With PBEsol, we obtain for rutile SnO2 [P42/mnm, no. 136] (-1.5% axial strain in the [001] direction) a lattice constant a of 4.796 angstrom, a lattice constant c of 3.164 angstrom, a density of 6.878 g/cc, a mean nearest-neighbor separation of 2.059 angstrom, a d_min(Sn–first shell) of 2.059 angstrom and a largest Sn–ligand distance in the first coordination shell of 2.074 angstrom. As measured, unstrained SnO2 (cassiterite, P42/mnm) has a density of 6.99 g/cm³ (gem-quality mineral). As measured, unstrained SnO2 (rutile, P42/mnm) has a = 4.737, c = 3.186 Å (low temperature).
With PBE0@PBE, we obtain for BiSbO4 [Cmmm] a theoretical energy band gap of 2.52 eV.
Calculations on a sheet of VS2 with PBEsol yield a magnetization M of 0.22 μB per atom.
With PET-MAD-S 1.6 (machine-learned potential), we obtain for Ni2GeSi [Pmn21] (+0.75% uniaxial strain along [001]) a mean atomic volume of 12.6 Å³/atom.
Calculations on trigonal Te (-1.6% axial strain in the [11-20] direction) with WC yield a strain-induced change in total energy of 1.139 meV atom⁻¹ and an applied uniaxial stress (σ > 0 for tension) of -0.694 GPa.
With PBE, we obtain for CdTaO3 [Pm-3m, no. 221] (cell parameters taken from HgTaO3) (remark: without LO-TO splitting) an ω_max(Γ) of 501 cm⁻¹.
Calculations on CdHfO2Se [P4/mmm, no. 123] with PBE yield a near-Fermi-level density of states (DOS, window half-width ≈ 0.2 eV) of 0.225 states/eV per atom.
With rev-vdW-DF2, we obtain for Mn2AsCl [P4mm, no. 99] a mean atomic volume of 20.3 Å³/atom.
Calculations on rutile-type CaBr2 (+2% strain along the [110] axis, no transverse cell relaxation) with MACE-MPA-0 (machine-learned potential) yield a strain-induced change in total energy of 1.970 meV atom⁻¹ and an applied uniaxial stress (σ > 0 for tension) of 0.882 GPa.
With PBEsol, we obtain for Ba3Ru2O7 [I4/mmm, no. 139] (+1% axial strain in the [001] direction) (remark: doubtful) a near-Fermi-level density of states (DOS, window half-width ≈ 0.4 eV) of 0.578 states/eV per atom and a max. atomic spin moment m_s of 0.692 Bohr magnetons.
With MACE-MPA-0+D3(BJ) (machine-learned potential), we obtain for AlScHf2O7 [C2, no. 5] (remark: without LO-TO splitting) an ω_max(Γ) of 802 cm⁻¹.
Calculations on In4Sb3P [P-43m, no. 215] (-0.75% axial strain in the [110] direction) with LDA (remark: without LO-TO splitting) yield an ω_max(Γ) of 284 cm⁻¹.